Calculated properties

Compound & Functional & Remark & Result \\
\hline
cubic CoSi(111)/cubic Na$_{2}$Se(111) stack & r2SCAN+rVV10 with HSE06 band edges & this method failed a lab check: a barrier's change between two metals on one substrate & n-SBH 1.42 eV; p-SBH 1.53 eV \\
hexagonal HfB$_{2}$(11$\bar{2}$0) on a ferroelectric orthorhombic HfO$_{2}$(100) substrate & r2SCAN+rVV10 & this method failed a lab check: work of separation & separation work 2.49 J m-2 \\
a-ZrO$_{2}$–MoW interface & DFT (r2SCAN) & a learned potential made the glass; this method failed a lab check: effective work function on HfO₂ & effective work function 3.94 eV \\
hexagonal LiPd(10$\bar{1}$0) on a rhombohedral B(11$\bar{2}$0) substrate & r2SCAN+rVV10 & this method failed a lab check: work of separation & separation work 3.13 J m-2 \\
half-Heusler TaRuSb(110) on a tetragonal Ba$_{2}$ZrO$_{4}$(001) substrate & r2SCAN+rVV10 & - & separation work 1.52 J m-2; shortest nearest-neighbor distance across the interface 1.87 Å; interface dipole potential step ΔV 4.24 eV \\
tetragonal NbP(101)/monoclinic As$_{2}$Se$_{3}$(010) stack & r2SCAN+rVV10 with HSE06 band edges & this method failed a lab check: a barrier's change between two metals on one substrate & n-SBH 1.16 eV; p-SBH 0.803 eV \\
cubic ScS(100) on a bcc W(110) substrate & r2SCAN+rVV10 & - & separation work 2.34 J m-2; shortest nearest-neighbor distance across the interface 2.51 Å; ΔΦ (ScS relative to W) -2.28 eV \\
a-Hf$_{0.6}$Nb$_{0.4}$O$_{2.2}$/4H-SiC gate stack & DFT (r2SCAN) & a learned potential made the glass & dielectric layer mass density 6.23 g/cc; electronic contribution to the insulator's dielectric constant 3.92 \\